DFT results

InP(110) (thickness t = 8.4 Å) was studied in HSE06@PBE, where its computed direct gap Eg,dir equals 1.935 eV. When bulk InP (cubic, F-43m) is measured, the band gap is 1.34 eV (293 K).